When Nb4Co4SiGe3 (space group P-43m) (on the lattice of V4Co4SiGe3) is calculated with r2SCAN meta-GGA, the calculated direct band gap is 1.553 eV.
We ran DFT (PBEsol) on Tl4S5Te (space group I4/m) and found that its atomic volume is 24.1 A^3/atom.
We ran MS-PBEl on PtSnMoS6 (space group P3m1) (remark: doubtful: it includes the strain energy of another functional's geometry) and found that its ΔEf is -0.30 eV/atom.
We ran MN12-SX on MgCdHgSe3 (space group C2221) and found that its calculated direct band gap is 1.495 eV.
We ran DFT (PBEsol) on iron(II) telluride (space group Cmcm) (in the VTe lattice) and found that its calculated electronic band gap is 0.00 eV.
We ran PET-OMat-S (machine-learned potential) on MgZn4SSe4 (space group I-4m2) and found that its bulk modulus is 55 GPa.
When C10H6Cl2N2S2 (space group P-1) (at p = 3 GPa) is calculated with HSE06+D3(BJ), the calculated direct band gap is 3.064 eV and the hole effective mass (harmonic mean over directions) is 3.242 mₑ.
We ran DFT (PBEsol) on Mg3CuN (space group Pm-3m) and found that its Poisson's ratio (Voigt–Reuss–Hill average) is 0.238, its polycrystalline longitudinal sound velocity is 6.689 km/s, its vt (polycrystal) is 3.920 km/s and its ΘD (elastic) is 526.8 K.